According to PBE0-D3(BJ), the gas-phase reaction Si(OMe)3(OPh) → Si(OMe)3 + OPh (remark: not checked against measurements) has a bond dissociation enthalpy at 298 K of 424.0 kJ/mol and a reaction entropy at 298 K and 1 bar of 189 J/(mol K).

According to PBE0-D3(BJ), the gas-phase reaction Zr(vinyl)4 → Zr(vinyl)3 + vinyl (remark: not checked against measurements) has a bond dissociation enthalpy at 298 K of 297.3 kJ/mol and a reaction entropy at 298 K and 1 bar of 159 J/(mol K).

According to ωB97M(2)//PBE0-D3(BJ), the gas-phase reaction SiCl4(thf) → SiCl4 + THF (thf: tetrahydrofuran) (remark: not checked against measurements; a ligand is only loosely held) has a bond dissociation enthalpy at 298 K of 14.9 kJ/mol.

At the CCSD(T)//PBE0-D3(BJ) level, the gas-phase reaction YFCl2 → YCl2 + F (remark: not checked against measurements) shows a bond dissociation enthalpy at 298 K of 657.2 kJ/mol.

At the CCSD(T)//PBE0-D3(BJ) level, the gas-phase reaction Sn(nBu)Cl3 → SnCl3 + nBu shows a bond dissociation enthalpy at 298 K of 286.1 kJ/mol.

At the PBE0-D3(BJ) level, the gas-phase reaction ZnMeI → ZnI + Me (remark: the same calculation in ωB97M-V missed its lab check) shows a bond dissociation enthalpy at 298 K of 289.7 kJ/mol and a reaction entropy at 298 K and 1 bar of 150 J/(mol K).

According to PBE0-D3(BJ), the gas-phase reaction MnBr(CO)5 → Mn(CO)5 + Br has a bond dissociation enthalpy at 298 K of 256.2 kJ/mol and a reaction entropy at 298 K and 1 bar of 141 J/(mol K).

According to PBE0-D3(BJ), the gas-phase reaction SiMe3(CH2Ph) → SiMe3 + CH2Ph has a bond dissociation enthalpy at 298 K of 319.0 kJ/mol and a reaction entropy at 298 K and 1 bar of 184 J/(mol K).

At the r2SCAN-D4//PBE0-D3(BJ) level, the gas-phase reaction Ta(NtBu)(OtBu)3 → Ta(NtBu)(OtBu)2 + OtBu (remark: not checked against measurements) shows a bond dissociation enthalpy at 298 K of 470.6 kJ/mol.

At the ωB97M-V//PBE0-D3(BJ) level, the gas-phase reaction Ru(guan)2 → Ru(guan) + guan (guan: N,N'-diisopropyl-2-dimethylamidoguanidinato) (remark: not checked against measurements; a ground state's spin is unsure) shows a bond dissociation enthalpy at 298 K of 440.7 kJ/mol, a Gibbs energy of reaction at 298 K and 1 bar of 368 kJ/mol, a Gibbs energy of reaction at 500 K and 1 bar of 319 kJ/mol and a Gibbs energy of reaction at 700 K and 1 bar of 270 kJ/mol.

According to CCSD(T)//PBE0-D3(BJ), the gas-phase reaction Hf(NMe2)3(NC4H8) → Hf(NMe2)3 + NC4H8 (NC4H8: pyrrolidino) (remark: not checked against measurements) has a bond dissociation enthalpy at 298 K of 393.3 kJ/mol.

At the r2SCAN-D4//PBE0-D3(BJ) level, the gas-phase reaction TiCl3(OPh) → TiCl3 + OPh (remark: not checked against measurements) shows a bond dissociation enthalpy at 298 K of 332.2 kJ/mol.